| crystal | space group | system | experimental value | functional | remark | result |
|---|---|---|---|---|---|---|
| AlRh3Zn2 | Cmmm, no. 65 | - | - | EV93 | - | calculated band gap 0.00 eV |
| VWGeSi3 | Amm2 | neutral Ge vacancy, 36-atom cell | - | DFT-HSE06 | - | near-Fermi-level density of states (DOS, window half-width ≈ 0.4 eV) 0.336 states/eV per atom |
| paramelaconite (Cu4O3) | - | Cr dopant on a Cu site (2-fold site), on 1 of 16 sublattice sites | - | HISS | doubtful: differences from other cells or methods may come from unequal k-meshes, smearings or other settings | max. atomic spin moment ms 3.475 Bohr magnetons |
| Ag5Cu | P-3m1 | - | - | PBEsol+SOC | - | near-Fermi-level density of states (DOS, window half-width ≈ 0.4 eV) 0.258 states/eV per atom |
| Cd3Hg2S2Te3 | Cm, no. 8 | (010) surface plane, 6.6 Å slab | - | DFT-r2SCAN | - | average distance from each atom to its closest neighbor 2.631 Å; slab thickness d between the centres of the outermost atoms 5.136 Å; smallest interatomic separation 2.493 Å |
| L21 InPd2Zr | - | (110) surface plane, 6.9 Å slab | bulk InPd2Zr (Heusler, Fm-3m): band gap 0 eV (a metal, no gap) | DFT (LDA) | - | calculated band gap 0.00 eV |
| Ba3In5 | P6_3/mmc, no. 194 | Ga dopant on an In site (3-fold site), on 1 of 20 sublattice sites | - | DFT-r2SCAN | - | unit-cell edge length a 6.371 Å; cell parameter along the c axis 15.40 Å; average nearest-neighbor distance at the 3-coordinate dopant site 2.880 Å; change in cell volume per atom -0.866 % |
| Pb3Se2Te | P-3m1 | (11-20) surface, 8.8 Å film | - | r²SCAN+rVV10 | - | ionization potential (IP) 4.90 eV |
| AlCTa2 | R3m, no. 160 | neutral Ta self-interstitial, cell size N_atoms = 28 | - | DFT-r2SCAN | - | near-Fermi-level density of states (DOS, window half-width ≈ 0.4 eV) 0.338 states/eV per atom |
| Fe3SiZr2 | P6_3/mmc, no. 194 | - | - | DFT-r2SCAN | - | near-Fermi-level density of states (DOS, window half-width ≈ 0.4 eV) 0.440 states/eV per atom; spin polarization near EF 8.25 %; max. atomic spin moment ms 2.030 Bohr magnetons |
| germylpotassium | P2_1/m, no. 11 | - | - | DFT-HSE06 | - | V/N 17.3 Å³ per atom |
| B2 PtSc | - | (110) surface plane, 9.2 Å slab | - | DFT-PBEsol | - | near-Fermi-level density of states (DOS, window half-width ≈ 0.2 eV) 0.458 states/eV per atom |